DFT results

Within LDA, Sc4RhCo3 in P4/mmm (remark: doubtful: the average over energy may be far from the value at the Fermi level itself, and can even change the other way) is found to have a D(E) averaged from about 0.2 eV below to about 0.2 eV above EF of 0.483 states/eV per atom. Within LDA, ordered Sn₂.₅Si₀.₅C₂ in R3m, no. 160 (remark: doubtful: the k-mesh, or the interpolation on it, may be too coarse) is found to have a D(E) averaged from about 0.2 eV below to about 0.2 eV above EF of 0.353 states/eV per atom. Within r²SCAN+SOC, Ag2Se3 in Immm is found to have a D(E) averaged from about 0.2 eV below to about 0.2 eV above EF of 0.335 states/eV per atom. AgPtCuAl5 in P4mm (+1.5% uniaxial strain along [001]) was studied in rSCAN, where its D(E) averaged from about 0.2 eV below to about 0.2 eV above EF equals 0.277 states/eV per atom. Sc2Se in P63mc (on the lattice of Sc2S) was studied in MS-B86bl, where its D(E) averaged from about 0.2 eV below to about 0.2 eV above EF equals 0.935 states/eV per atom. TaPt2Pd in Pmmn (-1.6% biaxial strain in the (001) plane) was studied in MS-B86bl, where its D(E) averaged from about 0.2 eV below to about 0.2 eV above EF equals 0.413 states/eV per atom. Within vdW-DF3-opt1, WHfS₄ in Cmm2, no. 35 is found to have a D(E) averaged from about 0.2 eV below to about 0.2 eV above EF of 0.572 states/eV per atom. Within HSE06, Zn₂SiAs₃ in Cm, no. 8 is found to have a D(E) averaged from about 0.2 eV below to about 0.2 eV above EF of 0.123 states/eV per atom.